DFT results

tetragonal Ti2ZnAl (space group P4/mmm)
functional: DFT (r2SCAN)
remark: metallic, and in good metals electrons carry most of the heat
electronic heat conductivity λe at 300 K by the Wiedemann–Franz–Lorenz law: 27 W/m·K
B/G: 1.58
longitudinal speed of sound: 6.59 km s⁻¹
speed of sound (transverse waves): 3.86 km s⁻¹
average sound speed v_avg: 4.28 km s⁻¹
Debye characteristic temperature: 508 K
κ_min: 1.3 W/m·K